Computed values

Al6 Re1 in No. 63, 0.2 at.% excess Re / PBEsol + dilute-defect thermodynamics (remark: the same calculation in r2SCAN missed its lab check on diffusion in compounds) / sum of effective vacancy formation and migration energies for Al vacancy diffusion along b at 300 °C: 1.56 eV / effective Arrhenius activation energy at 300 °C for interstitial diffusion of Al along [010], defect formation included: 2.19 eV